interstitial N near the interface of HfO2/SiO2 on Si(001) (model 2) (0.3 Å into the amorphous SiO2 from interface 3, the second interface of SiO2 with HfO2, bonded to 1 Hf + 1 O + 1 Si at charge 0, bonded to 1 O + 2 Si at charge -1) was studied in r2SCAN (remark: one site in one model; one charge is only metastable; its depth differs with its charge; the same calculation in HSE06 missed its lab check), where its Et − Ev (0/-1), Si equals -0.39 eV.